A surface O atom (bonded to H and Si, and to Y of the adsorbate; donating an H bond to O; 0.1 Å above the adsorbate-free surface's top heavy atom) beside intact adsorbed Y(EtCp)3 on α-cristobalite SiO2(101) with 4.9 single silanols per nm² (coverage 0.61 per nm²) was studied in r2SCAN+rVV10, where its bond length O-H equals 0.97 Å, its bond length O-Si equals 1.65 Å, its bond length O-Y (to the adsorbate) equals 2.49 Å and its hydrogen-bond length from H to its acceptor (donated to O) equals 2.24 Å.
heavily magnesium-doped GaP (F-43m, 1.5×10²¹ dopant atoms/cm³ on 6.25% of the gallium sites) (neutral dopants arranged periodically, fixed undoped r2SCAN cell, without spin-orbit interaction) was studied in TASK on r2SCAN geometries (remark: not checked against measurements), where its dopant scattering potential for holes (rms matrix element times cell volume, between states 0.81 Å⁻¹ apart and 0.29 eV from the band edge) equals 55 eV Å³.
Within RPBE ΔSCF on r2SCAN+rVV10 geometries, a surface Rh atom (bonded to H and 9 Rh; level with the adsorbate-free surface's top heavy atom; one of 3 alike) beside reacted HI (split into I (on Rh) and H (on Rh)) on clean Rh(111) (adsorbed at an areal density of 1.01/nm²) (remark: its lab check passed, but had no case like this; other products may be lower) is found to have a core-level Rh 3d5/2 binding energy (from the Fermi level, calibrated to one measured line) of 306.80 eV and a core-level Rh 3d5/2 binding-energy shift (relative to the substrate's own line) of -0.42 eV.
Within harmonic transition-state theory on optB88-vdW//rev-vdW-DF2, the reaction AlH(CH3)2* → AlH(CH3)* + CH3* on Al/Co-terminated CoAl(110) precovered with 3.3 CH2CHCH2 per nm² (0.91 nm² cell) (remark: the same calculation in rev-vdW-DF2 missed its lab check on clean surfaces' barriers; the saddle has no imaginary mode on a rigid slab; the barrier may be too low, as DFT didn't follow the whole path) is found to have a log10 of the forward rate constant in s⁻¹ (200 °C) of 0.0, a log10 of the forward rate constant in s⁻¹ (300 °C) of 2.2, a log10 of the forward rate constant in s⁻¹ (400 °C) of 3.7, a log10 of the backward rate constant in s⁻¹ (300 °C, per site at unit coverages) of -3.7 and a log10 of the reaction probability per collision from the gas (300 °C, if the layer doesn't block it) of 0.0.
Within DFT (r2SCAN), Mo2C [Pbcn, orthorhombic] (ζ-Fe2N prototype, c intermediate between a and b (a < c < b)) is found to have a Bader charge of C (on the site beside 6 Mo) of -1.56 e and a Bader charge of Mo (on the site beside 3 C) of 0.78 e.
Within harmonic transition-state theory on optB88-vdW//rev-vdW-DF2, CH3OH(a) → CH3O(a) + H(a) on Ir(211) precovered with 1.6 hexafluoroacetylacetonato ligands/nm² (1.82 nm² cell, hfac: hexafluoroacetylacetonate) (remark: the same calculation in rev-vdW-DF2 missed its lab check on clean surfaces' barriers; any barrier to entering the layer is left out) is found to have a log10 of the reaction probability per collision from the gas (300 °C, if the layer doesn't block it) of 0.0.
Within LC-ωPBE-D3(BJ)/SMD//B3LYP-D4, the aqueous oxidation of the Si-H bond of SiH(SiH3)F-H (a cluster model of silicon) by H2O2 (3 further explicit waters, etchant at 1 mol/L, multistep oxidation) (remark: this method missed its lab check) is found to have a Gibbs energy of the reactant complex relative to the separated reactants (25 °C) of 25.6 kJ/mol, a Gibbs energy of the intermediate relative to the separated reactants (adduct, 25 °C) of 45.1 kJ/mol, a Gibbs energy of the second transition state relative to the separated reactants (H-O forms, Si-H breaks, O-O breaks and H transfer, 25 °C) of 130.6 kJ/mol and a Gibbs energy of the product complex relative to the separated reactants (25 °C) of -423.9 kJ/mol.
Within DFT (LDA), HfO2, tetragonal, S.G. P42/nmc, cation sites 6.25% Mg and 6.25% W (0 GPa, Hf28Mg2W2O64 quasirandom supercell, single configuration) (remark: the same calculation in r2SCAN+rVV10 missed its lab check; the tetragonal cell is distorted, and is tetragonal only on average; linear only in small fields) is found to have a mean static permittivity (at fixed strain) of 36.4, a lowest principal static permittivity (at fixed strain) of 19.9, a middle principal static permittivity (at fixed strain) of 40.2 and a highest principal static permittivity (at fixed strain) of 49.0.
Within RPBE//rev-vdW-DF2, the reaction Hf(CH2)(CH3)Cp2* → Hf(CH3)Cp2* + CH2* on Hf/N-terminated HfN(100) (remark: this method puts whole depositions too far uphill) is found to have a reaction energy (each species adsorbed separately) of 1.30 eV.
interstitial C near the interface of nitrided SiO2 on the polar faces of 4H-SiC (2.2 Å into the amorphous SiO2 from interface 2, the C face, (000-1), of 4H-SiC against nitrided SiO2, bonded to 1 O + 1 Si at charge +2, bonded to 1 O + 2 Si at charge -2) was studied in hybrid DFT (HSE06) (remark: one site in one model; includes a wider rearrangement of the stack; not converged with the cell's size; this method missed its lab check; includes rebonding), where its mass-weighted displacement ΔQ between the charge states (+2/0) equals 8.5 amu^½ Å.
an Ir atom inserted into amorphous HfSiO4 (q = +1, mean over supercells) was studied in DFT (r2SCAN) (remark: a learned potential made the glass), where its strain energy of the glass (at the transition state of migration) equals 1.93 eV.
Within LDA on r2SCAN+rVV10 geometries, (001)-oriented polar orthorhombic Hf0.5Zr0.5O2 (space group Pca2_1) between short-circuited (110)-oriented tungsten electrodes (8 cation planes thick, ordered alloy, bcc W strained to fit the film, abrupt single-domain model, polarization counted from cubic fluorite, with Mg in place of all the outermost cations and 1 O removed for each outermost cation at its top interface, at the bottom electrode) (remark: the same calculation in r2SCAN+rVV10 missed its lab check; includes any change in the interface's bonding) is found to have a change in the electron barrier on polarization switching (pointing away from the electrode minus toward it) of -0.28 eV.
Within RPBE//rev-vdW-DF2, the reaction Ru(Me-amd)2(CO)2* → Ru(CH3NC(CH3)NCH2)(Me-amd)(CO)2* + H* on Ru(0001) precovered with 3.8 NH per nm² (1.59 nm² cell, Me-amd: N,N'-dimethylacetamidinate) is found to have an energy of the transition state relative to the gas-phase reactant of 1.04 eV.
The band of the Mo-C stretch of C bonded to three Mo and O (one mode per cell) at the reacting site after the step Ru(dmbd)(CO)3 → Ru(dmbd)(CO)2* + CO* (dmbd = 2,3-dimethylbutadiene) on bare Mo(110) (1.1 nm² cell) was studied in rev-vdW-DF2 (remark: such values missed their lab check in r2SCAN+rVV10; the product may have lower forms), where its harmonic wavenumber equals 400 cm-1.
Within one-shot HSE06 on r2SCAN+rVV10 orbitals and geometries, a free-standing (101) film of 8 cation layers cut from polar orthorhombic (Pca21) Hf0.5Zr0.5O2 (polar axis c, Hf and Zr in alternate planes, with 1 × (O replaced by 2 Cl) on each face per 37 Å² cell) (remark: not checked against measurements; it may have no barrier to the lower form; only metastable; the k-mesh can miss a band edge) is found to have an ionisation energy (polarization's positive face) of 7.21 eV, an ionisation energy (polarization's negative face) of 9.01 eV, an electron affinity (polarization's positive face) of 3.30 eV, an electron affinity (polarization's negative face) of 5.09 eV and a calculated band gap (counting any surface states) of 3.92 eV.
Within DD-PBE0 on HSE06 geometries, Si replacing La neighboring a vacant O site in hexagonal La2O3 (charge 0, spin 1/2, on the O site with 4 La at a mean 2.39 Å, about Cs symmetry, nucleus: La with 7 O at 2.36 to 2.77 Å, 3.99 Å from the atom with the most spin, mean of 2 alike) (remark: hardly checked against measurements for such a metal; this charge is never the stable one; the orbital term is left out, and may be large; the isotropic part lacks core polarization) is found to have an isotropic ¹³⁹La hyperfine coupling a of 7.01 MHz and an axial ¹³⁹La hyperfine coupling b (A∥ = a + 2b) of 0.24 MHz.
An O atom (bonded to 1 In and 3 Zn; 3.73 Å from the defect) at two interstitial H from a split H2 (charge 0; as one H on metal and a hydroxyl; the metals nearest to either H are Zn at 1.7 Å, In at 2.1 Å, In at 2.6 Å, In at 2.8 Å and In at 2.9 Å) in indium zinc oxide (amorphous, 2 In per 1 Zn) was studied in LAK on r2SCAN geometries (remark: such values missed their lab check; a learned potential made the glass), where its quadrupole coupling C_Q of ¹⁷O equals -1.03 MHz.
Al3Ni2 [P-3m1, trigonal] (D5_13, shear on the (10-11) plane in the [-12-10] direction, remaining stresses relaxed to zero) was studied in DFT (r2SCAN) (remark: not checked against measurements; the indices depend on the axes' setting, which may be turned 180° about c from the usual one), where its engineering shear strain at the peak stress equals 28 %.
Within a mean-field microkinetic model on rev-vdW-DF2 (worse than guessing on published processes), thermal ALD growth of tungsten on the W(110) surface from sequential pulses of W((CH3)3CN)2(N(CH3)2)2 and then SiH4 (doses: 10 Pa for 2 s then 100 Pa for 10 s, with 5 s purges) (remark: this model missed its lab check; the model has no sink for the precursor's carbon, so any that stays limits growth; no growth of W, with solid Si3N4 favoured; that may be false, as this functional puts deposition too far uphill) is found to have a net W growth per cycle (300 °C) of 0.00 atoms/nm².
gaseous MoCl3(OiPr) (name: trichloro(isopropoxo)molybdenum) was studied in G0W0@ωB97X-D3(BJ)//ωB97X-D3(BJ) (remark: not checked against measurements), where its binding energy of occupied level 1 (counted from the highest, with levels of like energy grouped) equals 8.5 eV, its binding energy of occupied level 2 (counted from the highest, with levels of like energy grouped) equals 11.2 eV, its binding energy of occupied level 3 (counted from the highest, with levels of like energy grouped) equals 11.4 eV, its binding energy of occupied level 4 (counted from the highest, with levels of like energy grouped) equals 11.6 eV, its binding energy of occupied level 5 (counted from the highest, with levels of like energy grouped) equals 11.6 eV and its binding energy of occupied level 6 (counted from the highest, with levels of like energy grouped) equals 12.0 eV.
Within ωB97M-V//ωB97X-D3(BJ), the reactant complex of the gas-phase protolysis NbH3Cp2 + HCOOH → NbH2(HCOO)Cp2 + H2 (S = 0) (remark: not checked against measurements) is found to have an enthalpy at 298 K relative to the separated reactants of -36.5 kJ/mol.
Within r2SCAN+rVV10, the etch step HBr(g) → Br (on 1 Ti) + H (on 1 O), with the surface's Ti-F formed (HBr splitting its H-Br bond, starting over Ti and O) on fluorinated anatase TiO2(001) with 4.7 terminal F per nm² (1.28 nm^2 surface supercell) (remark: the saddle covers only a later part of the step) is found to have a Bader charge of the reacting Ti atom at the transition state of 2.36 e, a Bader charge of the reacting O atom at the transition state of -1.16 e, a Bader charge of the reacting Br atom at the transition state of -0.28 e and a Bader charge of the reacting H atom at the transition state of 0.31 e.
Al replacing Si neighboring C replacing Si in β-Si3N4 (total spin moment of 1 μB in the 0 charge state and 0 μB in the -1 charge state, with a metastable structure in the 0 charge state) was studied in r2SCAN + one-dimensional multiphonon theory with HSE06 coupling (remark: from an extrapolated curve; near or past the s-wave limit, so it only shows fast capture; such values missed their lab check badly, and real capture can be far faster), where its direct multiphonon capture cross-section at 300 K (hole capture at charge -1) equals 9.4e-14 cm².
Within TASK on r2SCAN geometries, AlAs (F-43m) at a substitutional Cd doping level of 6.8×10²⁰ cm⁻³ (Al-site dopant fraction x = 3.12%) (neutral dopants arranged periodically, fixed undoped r2SCAN cell, without spin-orbit interaction) (remark: the same calculation in HSE06 missed its lab check) is found to have a calculated change in the band gap on doping (between the host-like band edges) of -0.098 eV.
the aqueous cleavage of the Si-O bond of Si(CH3)(OH)2-OSiH3 (a cluster model of a low-k organosilicate) by acid hydrolysis with H3O⁺ (6 further explicit waters, etchant at 1 mol/L, associative path) was studied in ωB97M-V/SMD//B3LYP-D4 (remark: this method missed its lab check; probably too high, as the hydronium must stay beside the bond), where its electronic energy of the reactant complex relative to the separated reactants equals -51.5 kJ/mol, its electronic energy of the first transition state relative to the separated reactants (Si-O forms and H transfer) equals 13.0 kJ/mol, its electronic energy of the intermediate relative to the separated reactants (adduct) equals 8.8 kJ/mol, its electronic energy of the second transition state relative to the separated reactants (Si-O breaks) equals 16.4 kJ/mol and its electronic energy of the product complex relative to the separated reactants equals -28.1 kJ/mol.
In replacing Ga neighboring Li replacing Ga in β-Ga2O3 [C2/m, monoclinic] (charge -1, spin 1/2, on the Ga site with 4 O at a mean 1.84 Å and the Ga site with 6 O at a mean 2.00 Å, about C1 symmetry, nucleus: Ga with 6 O at 1.84 to 2.12 Å, 4.21 Å from the atom with the most spin) was studied in r2SCAN on HSE06 geometries (remark: the isotropic part lacks core polarization; in a test radical the isotropic part was over 25% off the all-electron value), where its isotropic ⁶⁹Ga hyperfine coupling a equals -15.9 MHz and its axial ⁶⁹Ga hyperfine coupling b (A∥ = a + 2b) equals 0.62 MHz.
Within RPBE//r2SCAN+rVV10, the etch step CH2F2(g) → CH2 (on 1 Si) + 2 F (each on 1 Si) (CH2F2 breaking its C-F bond) on bare 4H-SiC(11-20) (1.07 nm^2 surface supercell) (remark: not checked against measurements) is found to have an adsorption energy before reaction (negative if bound) of 0.04 eV.
An added Al atom (bonded to 5 O at 1.82 to 2.10 Å and 1 N at 2.32 Å; 2.4 Å into the monoclinic ZrO2(010) from the electrode's outer plane) at Al on Zr's site (2.4 Å into the monoclinic ZrO2(010) from the electrode's outer plane) in a stack of monoclinic ZrO2(010) slab contacted on both sides by TiN(001) was studied in DFT (r2SCAN) (remark: one small model of the interface; the stack has a lower, rebuilt form; includes a wider rearrangement of the stack; the stack's own moments are left out), where its Bader charge of Al (ground state) equals 2.60 e and its gain of electrons on the atom with a core hole (in the bands within about 1 eV of the Fermi level) equals 0.03.
antipolar orthorhombic (Pbca) ZrO2 with Sc on 12.5% of the cation sites and compensating vacancies on 3.12% of the O sites (clamped to the polar phase's (001) plane at 0% biaxial strain, in its own lowest orientation, one quasi-random Zr28Sc4O62 cell) was studied in DFT (PBEsol) (remark: not checked against measurements), where its energy relative to the polar Pca21 film equals -0.7 meV per formula unit.
An ordered monolayer of the sulfonic acid C4H10O3S (R-SO3H → RSO3* + ½ H2, R = butyl) on clean Ag(111) (3.97 molecules per square nanometre, with 2 in the computational cell) was studied in rev-vdW-DF2 (remark: not checked against measurements), where its reaction energy per molecule (from the uncoated surface and the gas, negative if favourable) equals -1.09 eV, its reaction energy per area (from the uncoated surface and the gas, negative if favourable) equals -4.3 eV/nm² and its work function of the uncoated surface equals 4.80 eV.
A surface O atom (bonded to Zr, and to Ti of the adsorbate; 0.8 Å above the adsorbate-free surface's top heavy atom) beside the adsorbed product of the step O-H* + TiCl4 → O-TiCl3* + HCl on hydroxylated (-111) surface of monoclinic ZrO2 with 4.5 bridging OH groups per nm² (adsorbed at an areal density of 0.75/nm²) was studied in r2SCAN ΔSCF on r2SCAN+rVV10 geometries (remark: its lab check passed, but had no case like this; the product may have lower forms), where its core-level O 1s binding energy (from the vacuum level of the adsorbate-free surface, calibrated to one measured line) equals 534.89 eV, its core-level O 1s binding-energy shift (relative to the substrate's own line) equals 0.23 eV, its initial-state part of the O 1s shift (relative to the substrate's own line) equals 0.29 eV and its final-state (screening) part of the O 1s shift (relative to the substrate's own line) equals -0.06 eV.
Within r2SCAN ΔSCF on r2SCAN+rVV10 geometries, a Cl atom (in Cl4W; bonded to W, and to 2 Cu of the surface) of the adsorbed product of the step WCl5 → WCl4* + Cl* on bare Cu(111) (coverage 1.14 per nm²) (remark: its lab check passed, but had no case like this; may be in another magnetic state; the product may have lower forms) is found to have a core-level Cl 2p3/2 binding energy (from the Fermi level, calibrated to one measured line) of 198.21 eV.